SnSi2 (tin silicide) (I-4m2); r2SCAN; softest optical mode frequency at q = 0 (negative if unstable) 70.39 1/cm
hcp titanium; PBE; softest optical mode frequency at q = 0 (negative if unstable) 131.2 1/cm
cuprous bromide (P4/nmm), on the lattice of CuI; PET-MAD-S 1.6+D3(BJ) (machine-learned potential); softest optical mode frequency at q = 0 (negative if unstable) -26.54 1/cm
GeBiSbSe4 (I-4m2); PW91; softest optical mode frequency at q = 0 (negative if unstable) -107.9 1/cm